Simulation summary

(3OH + H2O)/GaN(0001) with one adsorbate on each top-layer Ga, Zn atom (in C2H5Zn; bonded to C, and to 3 O of the surface) of the adsorbed product of the step O-H* + ZnEt2 → O-ZnEt* + C2H6, coverage 0.95 per nm²; r²SCAN+rVV10 (remark: the slab has an unscreened polarization field; the surface is metastable, as it has a lower form; the product may have lower forms); bond length Zn-C 1.95 Å; shortest bond length Zn-O (to the surface) 2.02 Å; longest bond length Zn-O (to the surface) 2.10 Å; height above the adsorbate-free surface's top heavy atom 1.1 Å